Simulation summary

compound; symmetry; system; functional; result
CaZn2P2; P-3m1; -1.5% biaxial strain in the (0001) plane; PET-OMat-S (machine-learned potential); "energy relative to the unstrained cell 4.425 meV/atom; mean in-plane stress, positive in tension -2.505 GPa"
In5AlAs3Bi3; No. 156; -3% strain along [11-20], no Poisson relaxation; PET-OMat-S+D3(BJ) (machine-learned potential); "energy relative to the unstrained cell 6.375 meV/atom; uniaxial stress, positive in tension -2.140 GPa"